Computed values

D022 vanadium trialuminide, In_Al (site 1 of 2), 1 in 27 / revPBE (remark: doubtful: it includes the strain energy of another functional's geometry) / ΔE_sub 1.3 eV
cubic ordered Hf0.5Zr0.5Mo2 (F-43m), Ti_Hf, 1 in 4 / GGA-PBE / ΔE_sub 0.6 eV
GeSiCSn (P3m1), As substituting for Sn, 1 in 9 / GGA-PBEsol / ΔE_sub 1.5 eV
trigonal FeTe2Zr6 (P31m), Br_Te, 1 in 6 / r²SCAN / ΔE_sub 1.4 eV
rhombohedral AgLi (R-3m), Zn_Li, 1 in 16 / GGA-PBE / ΔE_sub 0.0 eV
P-gold monobromide, Se_Br, under +1.2% of biaxial strain in the (001) plane, 1 in 16 / PBE+D3(BJ) / ΔE_sub 1.1 eV
rhombohedral In3Te4 (R-3m), Se_Te (3-fold site), 1 in 16 / rVV10 / ΔE_sub -0.3 eV
trigonal Bi2CaMg2 (P-3m1), Li_Mg, 1 in 12 / GGA-PBEsol / ΔE_sub 0.1 eV
tetragonal AlSi3Ti4 (I4/mmm), As_Si (next to 2 Al, 2 Si and 8 Ti), 1 in 12 / GGA-PBEsol / ΔE_sub 0.4 eV
cubic ordered SnAs0.75P0.25 (Pm-3m), Se_P, 1 in 4 / MACE-MPA-0 (machine-learned potential) / ΔE_sub -1.0 eV
InGa3Se4 (P3m1), Zn substituting for Ga (site 3 of 3), 1 in 12 / PBE+D3(BJ) / ΔE_sub 0.6 eV
tetragonal BiGa4Sb3 (P-4m2), P_Sb (site 2 of 2), 1 in 12 / PET-MAD-S 1.6 (machine-learned potential) / ΔE_sub -0.1 eV